InGaZnO₄ in the amorphous phase, O atom (neighbours Zn at 1.89 Å (which has 4 O), Zn at 2.03 Å (4 O), Zn at 2.04 Å (3 O), In at 2.45 Å (6 O); 2.59 Å from the defect) at an O vacancy (charge 0; the missing O was bonded to 1 In and 3 Zn; nearest metals Zn at 1.6 Å, Zn at 1.8 Å, In at 1.9 Å, Zn at 2.5 Å and Ga at 3.3 Å) by LAK on r2SCAN geometries (remark: such values missed their lab check; a learned potential made the glass) → C_Q(¹⁷O) -1.94 MHz, EFG tensor asymmetry 0.79
ordered Hf₀.₅Zr₀.₅O₂ in Pc, Zr vacancy complexed with an O vacancy, polar orthorhombic phase, Hf and Zr in alternate (001) planes, charge -3, spin 1/2, on the O site with 1 Hf and 2 Zr at a mean 2.11 Å, about C1 symmetry, nucleus: Zr with 6 O at 2.00 to 2.28 Å, with the most spin by r2SCAN on HSE06 geometries → ⁹¹Zr nuclear quadrupole coupling constant (NQCC) -37.4 MHz, local spin population from Voronoi analysis 0.291 electrons
Si, substitutional Bi atom, atoms exchanged with reservoirs of the pure elements by r2SCAN with HSE06 band edges (remark: not checked against measurements) → defect formation energy with EF halfway between the VBM and CBM 1.43 eV, defect charge state q (EF at midgap) 1 e
a free-standing (010) film of 6 cation layers cut from polar orthorhombic (Pca21) HfO2, polar axis c, with 1 HF taken up on each face per 26 Å² cell by HSE06 on r2SCAN+rVV10 geometries (remark: this method missed its lab check; sensitive to the arrangement of H; the k-mesh can miss a band edge) → ionization energy from the bulk VBM averaged over both surfaces 9.11 eV
Sc(MeCp)2 adsorbed on Sc/Si-terminated ScSi(010) (axes c < a < b) by rev-vdW-DF2 → net Bader charge of the adsorbate -0.53 e, adsorption-induced work function shift Δφ for a surface area of 1.6 nm² per adsorbate -0.19 eV, maximum harmonic vibrational wavenumber of the adsorbate 3141 1/cm
C in Fd3̄m, substitutional H atom, net charge -1 e, 2 unpaired e⁻, H relaxed away from the ideal site by hybrid DFT (HSE06) (remark: its small supercell probably lowers the symmetry; from a small supercell, whose images affect the defect strongly) → on-site IFC of H (softest axis) 6.3 eV/Å², on-site force constant of H along the intermediate principal axis 6.4 eV/Å², on-site force constant of H along the stiffest direction 34.1 eV/Å²
organosilicate glass (SiCOH) with one methyl group to three Si (modelled as Si30C10O55H30), one Kr atom, at one cell's lowest site, centred 3.22 Å from the nearest atom of the undisturbed glass, closest contact Kr to H 3.28 Å, at rest by r2SCAN+rVV10 (remark: the glass is a bond-switching model) → harmonic wavenumber ν̃ of the highest-frequency guest mode in a rigid glass matrix 30 1/cm, harmonic vibrational frequency of the guest's 2nd highest mode with the glass atoms frozen 30 1/cm, 3rd highest harmonic frequency of the guest (host atoms fixed) 20 1/cm
1T-SnSe₂ (monolayer, free-standing), defect: Sn adatom by rev-vdW-DF2 → lowest-energy charge state for a mid-gap Fermi level 1 e